* P-doped amorphous SiO2 (PSG) with eight Si atoms for every P atom (simulation cell Si$_{32}$P$_4$O$_{74}$), reaction P-O + H2 → P-H + H-O of one molecule with one P-O bond, at one 1.55 Å bond picked for a low transition state, with the attacked P bonded to 4 O, and the leaving O to 1 P and 1 Si at an angle of 147° to the bond: r2SCAN on r2SCAN+rVV10 geometries (remark: the same calculation in r2SCAN+rVV10 missed its lab check on reaction energies; the glass is a bond-switching model) reaction energy (from the free gas and the empty glass, negative if favourable) 0.75 eV
* gaseous Al3(NMe2)3H6 in the saturated vapor over solid Al3(NMe2)3H6, molecular crystal, space group P21/c, 4 formula units per primitive cell: r2SCAN+rVV10//rev-vdW-DF2 (remark: the same calculation in rev-vdW-DF2 missed its lab check on differences between like compounds; melting and decomposition are ignored) mole fraction (at the temperature where the vapor pressure is 1 Torr) 1
* rutile TiO2, (001) film strained 50% of the way to the lattice of RhO2, space group P42/mnm: G0W0@PBEsol on r2SCAN+rVV10 geometries (remark: not checked against measurements) calculated band gap 3.58 eV
* gaseous GaHFCl, name: chlorofluorohydridogallium: CCSD(T)//ωB97X-D3(BJ) vertical ionization energy 12.09 eV
* non-crystalline HfO$_2$ with 6.7 surface OH groups per square nanometer, reaction O-H* + Hf(NMe2)4 → O-Hf(NMe2)3* + HNMe2 (Hf(NMe2)4 = tetrakis(dimethylamido)hafnium) at a full inhibitor layer of butylamine (bound by BuNH2 + OH* → C4H10N* + H2O; 4.2 per nm²), 1.19 nm² cell, gas at 10 Pa: transition-state theory on r2SCAN+rVV10 (remark: not checked against measurements; a surface atom is drawn up, over an unknown barrier; an unconfirmed saddle; one patch of a glass that a learned potential made; with estimated vibrations) log10 of the net rate per site in s⁻¹, ignoring competing reactions (150 °C) -25.9, log10 of the net rate per site in s⁻¹, ignoring competing reactions (250 °C) -22.0, log10 of the net rate per site in s⁻¹, ignoring competing reactions (350 °C) -19.3
* GaN(0001) surface with 3/4 ML OH and 1/4 ML H$_2$O atop Ga, after substitution of Cl for 1.0 OH per nm², 1.05 nm² cell: HSE06//r2SCAN+rVV10 (remark: the polar slab has an unscreened field; the starting surface has a lower form) highest occupied level of the slab's upper half (relative to vacuum) -7.27 eV, lowest unoccupied level of the slab's upper half (relative to vacuum) -3.05 eV
* Cl solute at the Σ9 (221)[1$\bar{1}$0] STGB in bcc Mo, substituting for Mo, 1.12 solute atoms per nm²: PBEsol + Landauer transport (remark: the same calculation in r2SCAN missed its lab check on pure metals' clean boundaries; may not be converged) specific resistance added to the clean boundary's 0.073 fΩ m², specific resistance 0.919 fΩ m², mean electron reflection probability 53.2 %, Landauer conductance per area 0.5791 ×10¹⁵ S/m²
* amorphous indium zinc oxide with an atomic In:Zn ratio of 1:2, In atom (bonded to 5 O; to 6 O without the defect; 3.19 Å from the defect) at an O vacancy (charge +2; the missing O was bonded to 3 In and 1 Zn; nearest metals In at 2.3 Å, Zn at 2.5 Å, In at 2.7 Å, In at 3.2 Å and In at 3.3 Å): DFT-r2SCAN (remark: such values missed their lab check, which had only other elements; a learned potential made the glass) quadrupole coupling C_Q of ¹¹⁵In 231 MHz, field-gradient asymmetry η 0.72
* reaction Ru(C2H5)(Cp)* → Ru(Cp)* + C2H5* on Ru(0001): rev-vdW-DF2 (remark: this method puts whole depositions too far uphill) reaction energy (each species adsorbed separately) -0.55 eV
* reaction cyclo[CH2CH2CH2CHCHCH]* → chd* + H* on Si-terminated Mo5Si3(110), chd: 1,3-cyclohexadiene: harmonic transition-state theory on rev-vdW-DF2 (remark: this method missed its lab check on barriers) log10 of the forward rate constant in s⁻¹ (200 °C) 7.6, log10 of the forward rate constant in s⁻¹ (300 °C) 8.6, log10 of the forward rate constant in s⁻¹ (400 °C) 9.2, log10 of the backward rate constant in s⁻¹ (300 °C, per site at unit coverages) 4.5
* sublimation Al2(C12H27O4Si)2(Me)4(s) → Al2(C12H27O4Si)2(Me)4(g) (C12H27O4Si has SMILES CC(C)(C)O[Si]([O-])(OC(C)(C)C)OC(C)(C)C), molecular crystal, space group Pnn2, 2 formula units per primitive cell: rev-vdW-DF2 (remark: this method missed its lab check on differences between like compounds; this functional's sublimation energies depend on the pseudopotentials) static sublimation energy (no vibrations) 163.8 kJ/mol, sublimation enthalpy at 298 K (estimated as the static energy minus 2RT) 158.9 kJ/mol, energy to separate the crystal into unrelaxed molecules 171.7 kJ/mol, energy change of a free molecule on relaxing from its shape in the crystal -7.9 kJ/mol
* otherwise H-covered Si(001)-2×1, band of the symmetric Si-H stretch of SiH3 bonded to Ge (one mode per cell) at the reacting site after the step SiH4(g) → SiH3* + H* (at the two atoms of one dimer (bare Si and bare Ge)), 2.4 nm² cell: r2SCAN+rVV10 (remark: the product may have lower forms) mean length of the stretching bonds 1.485 Å, Cartesian force constant between the bond's two atoms (along the bond) 16.7 eV/Å²
* N-substituted o-Hf$_{0.5}$Zr$_{0.5}$O$_2$ (Pca2₁, polar) with N on 9.38% of anion sites and compensating vacancies on 4.69% of O sites, stress-free, one quasi-random Hf16Zr16O55N6 cell: DFT-PBEsol (remark: a more distorted form of the stress-free polar phase is lower) mean static permittivity (at fixed strain) 26.3, static permittivity along the long axis a (at fixed strain) 23.2, static permittivity along b (at fixed strain) 27.1, static permittivity along the polar axis c (at fixed strain) 28.6
* Al–Cl bond cleavage in Al(N(CH$_3$)$_2$)Cl$_2$* yielding Al(N(CH$_3$)$_2$)Cl* and Cl* on the Al/Sc termination of Al$_3$Sc(111): r2SCAN+rVV10//rev-vdW-DF2 (remark: this method puts whole depositions too far uphill) reaction energy (each species adsorbed separately) -0.03 eV
* InF$_3$(01$\bar{1}$2) slab, reaction In* + 3 F* + pyridine(g) → In vacancy + InF3(py)(g) (py = pyridine) at a top In atom (originally bonded to 6 F), 1.17 nm² cell: r2SCAN+rVV10 (remark: not checked against measurements) overall reaction energy per atom removed 3.39 eV
* AlN:Gd (16.7 cat%), layered hexagonal structure with the layers fixed flat, clamped to the wurtzite phase's (0001) plane at +3% biaxial strain, one quasi-random Al40Gd8N48 cell: r2SCAN+rVV10 volume per cation site 21.79 Å³, c/a ratio 1.370, mean in-plane stress (positive if tensile) -9.2 GPa